First-principles data

Formula & Symmetry & System & Theory & Median mean free path of heat-carrying phonons [nm] & Median speed of heat-carrying phonons [km/s] & Median heat-carrier lifetime [ps] \\
\hline
α-gallia & No. 167 & temperature: 300 K & DFT-r2SCAN & 61 & 3.9 & 12 \\
triclinic PdInF$_6$ & No. 2 & temperature: 300 K & DFT-r2SCAN & 19 & 2.7 & 6.5 \\
orthorhombic Ca$_2$MgAs$_2$ & No. 36 & temperature: 600 K & r²SCAN+rVV10 & 12 & 2.6 & 4.3 \\
chalcopyrite cadmium silicon diphosphide & - & temperature: 300 K & DFT-r2SCAN & 390 & 2.8 & 110 \\